In5GaAl2O12 in P1, +1% biaxial strain in the (100) plane by r2SCAN+SOC → computed minimum direct energy gap 2.562 eV
antifluorite K2O in Fm-3m by PBE0 → computed minimum direct energy gap 4.352 eV